Calculated properties

ScInGeO (space group R-3m) by DFT-PBEsol → formation energy -1.09 eV/atom